DFT results

O7SbY3 (space group Cmcm, #63), Bi at the Sb position (Bi(Sb)), 1 in 4 / vdW-DF3-opt1 (remark: doubtful: it includes the strain energy of another functional's geometry) / substitutional energy: 2.69 eV
AsS4Sc4 (space group I4/m, #87), Ge at the As position (Ge(As)), 1 in 4 / r2SCAN / substitutional energy: 1.77 eV
elemental selenium (space group Pm-3m, #221), I substitutional (I(Se)), 1 in 32 / PET-MAD-S 1.6 (machine-learned potential) / substitutional energy: 0.56 eV
rock-salt BaO (space group Fm-3m), Si substituting for O, 1 in 27 / HSE06 (remark: doubtful: it includes the strain energy of another functional's geometry) / substitutional energy: 8.25 eV
AsGaInSb (space group P-4m2, #115), Sn at the As position (Sn(As)) (next to 4 Ga), 1 in 8 / r2SCAN / substitutional energy: 0.99 eV
GeSi (space group R3, #146), Al at the Ge position (Al(Ge)) (next to 2 Ge and 2 Si), 1 in 16 / PBEsol / substitutional energy: 0.12 eV
Cd7MgSSe7 (space group P3m1, #156), Zn at the Cd position (Zn(Cd)) (site 6 of 7), 1 in 21 / PET-OMat-S (machine-learned potential) / substitutional energy: -0.12 eV
Pt4Sc5Sn (space group P4/mmm, #123), Zr at the Sc position (Zr(Sc)) (site 3 of 3), 1 in 20 / r2SCAN / substitutional energy: 0.60 eV
Ba2SnZn (space group Fm-3m, #225), Ca at the Ba position (Ca(Ba)), 1 in 16 / HSE06 (remark: doubtful: it includes the strain energy of another functional's geometry) / substitutional energy: 0.20 eV
Ni3Ti5 (space group P4/mmm, #123), Sc at the Ti position (Sc(Ti)) (14-fold site), 1 in 20 / BEEF-vdW (remark: doubtful: it includes the strain energy of another functional's geometry) / substitutional energy: 0.26 eV
Ti2PdNiSi4 (space group Pm), W substituting for Ti (7-fold site), 1 in 8 / PET-MAD-S 1.6 (machine-learned potential) (remark: doubtful: it relaxed to a cell whose proportions differ from the given one's by over 8%) / substitutional energy: 1.98 eV
LiNbTe2 (space group P63/mmc, #194), Zr at the Nb position (Zr(Nb)), 1 in 8 / r2SCAN / substitutional energy: -1.25 eV
cerium disilicide (space group I41/amd, #141), Ge at the Si position (Ge(Si)), 1 in 20 / PBEsol / substitutional energy: 0.21 eV
IrSiY2 (space group C2, #5), Au at the Ir position (Au(Ir)), 1 in 7 / r2SCAN / substitutional energy: 0.24 eV
F7FrY2 (space group Cmmm, #65), O at the F position (O(F)) (site 2 of 3), 1 in 21 / r2SCAN / substitutional energy: 4.10 eV
Ba2Ga3Si (space group Fmmm, #69), Al at the Si position (Al(Si)), 1 in 4 / vdW-DF3-opt1 (remark: doubtful: it includes the strain energy of another functional's geometry) / substitutional energy: 0.43 eV
AlCa4Sn3 (space group C2/c, #15), Sc at the Ca position (Sc(Ca)), 1 in 16 / PBEsol / substitutional energy: 0.49 eV
titanium(II) sulfide (space group P-6m2, #187), I at the S position (I(S)), 1 in 27 / r2SCAN / substitutional energy: 3.98 eV
BeHgS2 (space group P-4m2), B substituting for Be, 1 in 8 / r2SCAN+SOC (remark: doubtful: it includes the strain energy of another functional's geometry) / substitutional energy: 3.46 eV
MoPdTi2 (space group P4/mmm, #123), W at the Mo position (W(Mo)), 1 in 8 / MS0 (remark: doubtful: it includes the strain energy of another functional's geometry) / substitutional energy: 0.28 eV
Sc3S4 (space group Cmmm), Lu substituting for Sc (site 2 of 2), 1 in 12 / MACE-MPA-0 (machine-learned potential) / substitutional energy: -0.29 eV
wadsleyite (Mg2SiO4) (space group Imma), In substituting for Mg (site 1 of 3), 1 in 8 / r2SCAN / substitutional energy: 6.18 eV
BaCuLaS3 (space group Pnma, #62), Cd at the Cu position (Cd(Cu)), 1 in 8 / r2SCAN+SOC (remark: doubtful: it includes the strain energy of another functional's geometry) / substitutional energy: 1.08 eV
rock-salt tantalum monocarbide, Bi at the Ta position (Bi(Ta)), 1 in 27 / r2SCAN+SOC / substitutional energy: 7.94 eV
rhombohedral FKO6Te3 (space group R-3), rubidium substitutional on potassium, sublattice concentration 1/4 / r2SCAN+D4+SOC / substitutional energy: 0.04 eV
HfO2 (space group Pca21), F substituting for O (4-fold site), 1 in 16 / SevenNet-0 (machine-learned potential) / substitutional energy: 1.36 eV
NbW3Se6Te2 (space group Pm), Mo substituting for W (site 1 of 3), 1 in 6 / rMS-RPBEl (remark: doubtful: it includes the strain energy of another functional's geometry) / substitutional energy: -0.47 eV
AgIn2NaTe4 (space group I-42m, #121), Ge at the In position (Ge(In)), 1 in 8 / SOGGA11 (remark: doubtful: it includes the strain energy of another functional's geometry) / substitutional energy: 1.43 eV
LaOSe2V (space group C2/m, #12), Co at the vanadium position (Co(V)) (12-fold site), 1 in 6 / PBEsol / substitutional energy: 2.09 eV
potassium metaplumbate (space group Cmc21, #36), Bi at the Pb position (Bi(Pb)), 1 in 6 / PET-OMat-S+D3(BJ) (machine-learned potential) / substitutional energy: -0.20 eV
HfSe3TeTi (space group P21/m, #11), Bi at the Ti position (Bi(Ti)), 1 in 4 / rVV10 / substitutional energy: 2.68 eV
Al2CoIr2MnTi2 (space group P-4m2, #115), Fe at the Mn position (Fe(Mn)), 1 in 4 / r2SCAN+rVV10 (remark: doubtful: it includes the strain energy of another functional's geometry) / substitutional energy: -1.03 eV